Ag 3-atom cluster on dimerized Si(100)-(2×1) carrying a single H on every dimer atom, lowest-energy non-flat-lying structure; r2SCAN+rVV10; shortest Ag-Ag distance within the cluster: 2.65 Å; shortest distance to a surface Si atom: 2.62 Å; net Bader charge on the cluster: 0.00 e; net Hirshfeld spin moment on the cluster: 0.3 μB; adhesion energy against the free cluster frozen in this shape (positive if bound): 2.01 eV
Ag 4-atom cluster supported on TiN(111) with a complete NH layer occupying the next layer of N sites, energetically best arrangement flat on the substrate; r2SCAN+rVV10 (remark: an idealized termination); shortest Ag-Ag distance within the cluster: 2.65 Å; shortest distance to a surface H atom: 2.50 Å; net Bader charge on the cluster: -0.15 e; net Hirshfeld spin moment on the cluster: 0.2 μB; adhesion energy against the free cluster frozen in this shape (positive if bound): 1.35 eV